Simulation summary

With r2SCAN, we obtain for Ni₆CaAs₄ [P6̄m2] a wavelength (dip in reflectance) of 410 nm and a reflectance (dip in reflectance) of 38 %.